Simulation summary

amorphous-phase InGaZnO4, O atom (bonded to 3 In and 1 Ga; 2.65 Å from the defect) at an O vacancy holding two H (charge +2; as one H on metal and a hydroxyl; the missing O was bonded to 2 In and 1 Zn; nearest metals In at 2.0 Å, In at 2.3 Å, Zn at 2.7 Å, Ga at 3.4 Å and Ga at 3.6 Å) / DFT (r2SCAN) (remark: not checked against measurements; a learned potential made the glass; the structure isn't a minimum in HSE06; without the cell's charged background, about 0.2 eV higher per unit of positive charge; with the core hole its sign may differ) / initial-state O 1s binding-energy shift (relative to its element's mean in the defect-free film): 0.30 eV / initial-state O 1s binding-energy shift (relative to the same atom without the defect): 0.18 eV
HexSH adsorbed on amorphous Si3N4 with 4.3 NH2 and 4.3 NH per nm², molecular adsorbate, areal density 0.86 nm⁻² / rev-vdW-DF2//r²SCAN+rVV10 (remark: not checked against measurements; one small patch, and a learned potential made the glass; the surface is metastable, as it has a lower form) / adsorption energy (negative if bound): -0.81 eV
gas-phase EI fragmentation FeOF2 + e⁻ → [FeF2]⁺ + O + 2e⁻ / PBE0-D3(BJ)//ωB97X-D3(BJ) (remark: not checked against measurements; the double hybrid and the other functionals disagree) / thermochemical threshold energy at 0 K: 12.85 eV
Si-I, substitutional Se dopant complexed with an O interstitial defect, charge +2, Cs symmetry, atom: the defect's O, with 2 Si as neighbours / DFT (r2SCAN) / bond angle Si-O-Si: 155 degrees
one Re atom on free-standing monolayer h-BN with a 21.8° tilt boundary of pentagons and heptagons, with B-B bonds, where it lands from above, in a periodic sheet of 96 atoms / r²SCAN+rVV10 (remark: the cell has a second, opposite boundary) / highest filled level relative to the vacuum (on the atom's side): -4.48 eV / lowest empty level relative to the vacuum (on the atom's side): -2.76 eV
freestanding (10-10)-oriented film of wurtzite AlN (P63mc, 6 cation layers thick), 3 adsorbed H2O per face in a 2×1 cell (31 Å²) / one-shot HSE06 on r²SCAN+rVV10 orbitals and geometries (remark: the same calculation in r2SCAN+rVV10 missed its lab check) / surface energy (mean of both faces, relative to the crystal and free H2O at 0 K): -1.5 J/m2 / energy change from the bare film (per H2O taken up, negative if favorable): -2.477 eV
H at the Σ3 (111)[1-10] symmetric tilt grain boundary in bcc W, most stable site, one solute atom per 0.70 nm² / DFT (r2SCAN) / shortest H-W distance from the solute: 2.00 Å / Bader charge of the H solute: -0.44 e / Voronoi volume of the H solute: 11.2 Å³
Hf0.5Zr0.5O2 + 6.25 at.% Gd (cation basis), orthorhombic Pbca, antipolar, with 1.56% of O sites empty to balance the dopant charge, coherent with the (111) plane of the polar phase at +1% biaxial strain, in its own most stable orientation, one SQS supercell (Hf15Zr15Gd2O63) / r²SCAN+rVV10 / effective coordination number of O: 3.4 / mean bond length of O: 2.150 Å
crystalline Si3Ge (P-4m2) with 7.5×10²⁰ cm⁻³ of Sb impurities at 6.25% Ge-site occupancy, ordered alloy supercell, periodic charge-neutral doping, pristine r2SCAN lattice constants, SOC not included / DFT (r2SCAN) (remark: the same calculation in HSE06 missed its lab check) / theoretical change in the band gap on doping (between the host-like band edges): -0.065 eV
bare Cu(111) surface, reaction AlMe2(OiPr) → AlMe2* + OiPr* (AlMe2(OiPr) = isopropoxodimethylaluminium), 0.88 nm² supercell / rev-vdW-DF2//r²SCAN+rVV10 (remark: not checked against measurements) / reaction energy (from the separated reactants to the adsorbed products): -0.46 eV
polar Pca2₁ Hf0.5Zr0.5O2 with cation-site fractions of 12.5% Lu and 12.5% Nb, unstressed, one Hf12Zr12Lu4Nb4O64 SQS, uniform polarization inversion, SA-type oxygen displacement across the cation planes, Pbcm structure on the path / r²SCAN+rVV10 (remark: this method missed its lab check; real films switch at far lower fields) / intrinsic coercive field from the path's steepest slope (forward): 15.3 MV/cm / intrinsic coercive field from the path's steepest slope (backward): 15.6 MV/cm
Zr(NMe2)4 adsorbed on amorphous HfO2 with 6.7 OH per nm², coverage 0.84 per nm², reacted: ZrC8H25N4 (with H from the surface, on Hf and O) / HSE06-D3//r²SCAN+rVV10 (remark: not checked against measurements; one small patch, and a learned potential made the glass; other products may be lower) / reactive adsorption energy from the gas (negative if exothermic): -2.98 eV